Computed values

Calculations on Hf_Zr in ZrNbNO₃ (P2₁) (1 in 4) with ωB97X yield a calculated largest eigenvalue gap in the neighborhood of the Fermi level of 8.686 eV and a calculated HOMO-LUMO gap of 8.686 eV.
In the lab, undoped SnO2 (phase not stated) shows a band gap of 3.6 eV (macroscopic bulk). With HSE, we obtain for Vac_Sn× (site 2 of 2) in SnO₂ (tin(IV) oxide) (Pnma) (48-atom cell) (remark: doubtful) a calculated largest eigenvalue gap in the neighborhood of the Fermi level of 1.250 eV.
Calculations on Cu_Zn (site 6 of 6) in CdZn₃S₂Te₂ (Cm) (1 in 12) with r2SCAN+D3(BJ)-ATM yield a calculated largest eigenvalue gap in the neighborhood of the Fermi level of 0.701 eV and a calculated HOMO-LUMO gap of 0.000 eV.
As measured, Mn3O4 (hausmannite, I41/amd) has an ordered moment of 3.05 μB (for Mn, 29 K, octahedral B site). Calculations on Mn₃O₄ (manganomanganic oxide) (I4₁/a) with B3PW91 yield a calculated largest eigenvalue gap in the neighborhood of the Fermi level of 2.839 eV, a calculated HOMO-LUMO gap of 2.839 eV and a maximum site-projected spin moment of 4.457 μ_B.
Calculations on P substituting for S (4-fold site) in MgTa2S4 (Imm2) (1 in 20) with r²SCAN yield a calculated largest eigenvalue gap in the neighborhood of the Fermi level of 0.220 eV and a calculated HOMO-LUMO gap of 0.000 eV.
With r²SCAN, we obtain for CdZn₆Te₇ (R3m) a calculated largest eigenvalue gap in the neighborhood of the Fermi level of 1.460 eV and a calculated HOMO-LUMO gap of 1.460 eV.
With HSE, we obtain for Zr substituting for Bi in Ba2LuBiO6 (R-3) (1 in 4) a calculated largest eigenvalue gap in the neighborhood of the Fermi level of 2.874 eV, a calculated HOMO-LUMO gap of 0.000 eV, a total spin moment per cell of 1 μ_B and a maximum site-projected spin moment of 0.140 μ_B.
Calculations on Vac_Zn× (6-fold site) in MgZn₃Sn₂O₈ (C2/m) (28-atom cell) with HSE yield a calculated largest eigenvalue gap in the neighborhood of the Fermi level of 2.171 eV, a calculated HOMO-LUMO gap of 0.000 eV, a total spin moment per cell of 2 μ_B and a maximum site-projected spin moment of 0.305 μ_B.
With HISS, we obtain for Na substituting for Li (next to 4 Li and 4 Si) in Li2MgSi (F-43m) (1 in 32) a calculated largest eigenvalue gap in the neighborhood of the Fermi level of 0.579 eV and a calculated HOMO-LUMO gap of 0.579 eV.
With HSE, we obtain for In substituting for Cd (site 1 of 6) in Cd6ZnS2Se5 (R3m) (1 in 24) a calculated largest eigenvalue gap in the neighborhood of the Fermi level of 1.153 eV and a calculated HOMO-LUMO gap of 0.000 eV.
With TPSSh, we obtain for Vac_Te× (site 2 of 3) in Sr₂GeTe₄ (Ama2) (28-atom cell) a calculated largest eigenvalue gap in the neighborhood of the Fermi level of 1.079 eV and a calculated HOMO-LUMO gap of 1.079 eV.
Experimentally, undoped WO3 (monoclinic, P21/c) has a band gap of 2.8 eV. Calculations on Pt substituting for W in WO3 (Pm-3m) (11.1% Pt) with GGA-PBEsol (remark: doubtful: the cell isn't fully relaxed) yield a calculated largest eigenvalue gap in the neighborhood of the Fermi level of 1.602 eV and a calculated HOMO-LUMO gap of 0.000 eV.